Computed values

HSE06 hybrid DFT run on (110)-oriented Pt3Ni surface (#47), 6.6 Å thick film finished: electronic DOS in a window of about ±0.2 eV centered on the Fermi energy = 0.426 states/eV per atom, spin polarization near the Fermi level = -46.80 %, highest spin moment of any atom = 1.477 Bohr magnetons
vdW-DF-C09 run on HfNb2Si2 (#127) finished: electronic DOS in a window of about ±0.2 eV centered on the Fermi energy = 0.228 states/eV per atom
DFT (PBEsol) run on (100)-oriented Mg2Zn2Al surface (#127), 6.6 Å thick film (remark: doubtful) finished: electronic DOS in a window of about ±0.2 eV centered on the Fermi energy = 0.465 states/eV per atom
HSE06 hybrid DFT run on HfTa2NbC4 (#160) finished: electronic DOS in a window of about ±0.2 eV centered on the Fermi energy = 0.240 states/eV per atom
DFT (PBEsol) run on (010)-oriented SnGeTe3 surface (#46), 6.3 Å thick film finished: electronic DOS in a window of about ±0.2 eV centered on the Fermi energy = 0.319 states/eV per atom
DFT (PBEsol) run on FeCo3Ga2 (#123) finished: electronic DOS in a window of about ±0.2 eV centered on the Fermi energy = 0.462 states/eV per atom, spin polarization near the Fermi level = 14.41 %, arithmetic mean of the Voigt and Reuss shear moduli = 85.10 GPa, Young's modulus (Voigt–Reuss–Hill average) = 224.2 GPa, single-crystal elastic constant C11 = 264.3 GPa, single-crystal elastic constant C12 = 180.4 GPa
HSE06 hybrid DFT run on Ni2SnSb, film, in (010) orientation,, approximately 10 Å thick, indexed in the ordered unit cell, with Au on the outermost Sn sites finished: electronic DOS in a window of about ±0.2 eV centered on the Fermi energy = 0.461 states/eV per atom
r2SCAN+SOC run on Au2Sb (P63/mmc), (11-20) surface, 10.4 Å film (remark: doubtful) finished: electronic DOS in a window of about ±0.2 eV centered on the Fermi energy = 0.513 states/eV per atom
r2SCAN meta-GGA run on Y3Ge2 (P4/mbm), (100) surface, 11.3 Å film finished: electronic DOS in a window of about ±0.2 eV centered on the Fermi energy = 0.910 states/eV per atom
r2SCAN meta-GGA run on (101)-oriented TaPd5Al4 surface (#123), 11.6 Å thick film finished: electronic DOS in a window of about ±0.2 eV centered on the Fermi energy = 0.512 states/eV per atom
TM run on (10-10)-oriented HfZr2C3 surface (#164), 11.4 Å thick film finished: electronic DOS in a window of about ±0.2 eV centered on the Fermi energy = 0.444 states/eV per atom
DFT-LDA run on PtGaSi (#129) finished: electronic DOS in a window of about ±0.2 eV centered on the Fermi energy = 0.335 states/eV per atom
DFT-LDA run on (11-20)-oriented Ni2Ag2In5Bi surface (#156), 6.8 Å thick film finished: electronic DOS in a window of about ±0.2 eV centered on the Fermi energy = 0.450 states/eV per atom
WC run on (010)-oriented Mg4CuIn surface (#15), 12.4 Å thick film finished: electronic DOS in a window of about ±0.2 eV centered on the Fermi energy = 0.416 states/eV per atom
r2SCAN+SOC run on (010)-oriented CaGa4 surface (#12), 6.1 Å thick film finished: electronic DOS in a window of about ±0.2 eV centered on the Fermi energy = 0.273 states/eV per atom
mBEEF run on (001)-oriented TiPd4 surface (#87), 7.7 Å thick film finished: electronic DOS in a window of about ±0.2 eV centered on the Fermi energy = 0.705 states/eV per atom
v2-sregTM run on (11-20)-oriented YbPt2B surface (#180), 6.2 Å thick film (remark: doubtful) finished: electronic DOS in a window of about ±0.2 eV centered on the Fermi energy = 0.307 states/eV per atom
r2SCAN meta-GGA run on Hf2VTe6 (#12), atomically thin sheet, 2L (remark: doubtful) finished: electronic DOS in a window of about ±0.2 eV centered on the Fermi energy = 0.337 states/eV per atom
DFT (PBEsol) run on (110)-oriented NbWMo3 surface (#107), 4.5 Å thick film finished: electronic DOS in a window of about ±0.2 eV centered on the Fermi energy = 1.084 states/eV per atom
N12 run on (001)-oriented Ti2NiP surface (#11), 12.9 Å thick film finished: electronic DOS in a window of about ±0.2 eV centered on the Fermi energy = 1.156 states/eV per atom
HSE06 hybrid DFT run on (10-11)-oriented PdAu2Zn2 surface (#166), 10.8 Å thick film finished: electronic DOS in a window of about ±0.2 eV centered on the Fermi energy = 0.152 states/eV per atom
vdW-DF-cx run on (101)-oriented MgSc5Zn4 surface (#123), 9.7 Å thick film finished: electronic DOS in a window of about ±0.2 eV centered on the Fermi energy = 1.241 states/eV per atom
HSE06 hybrid DFT run on MgZrPd2 (Fm-3m), (110) surface, 11.4 Å film finished: electronic DOS in a window of about ±0.2 eV centered on the Fermi energy = 0.560 states/eV per atom
HISS run on Nb5Ga3, (101) film, about 11 Å thick, with Ta for the outermost Nb finished: electronic DOS in a window of about ±0.2 eV centered on the Fermi energy = 0.586 states/eV per atom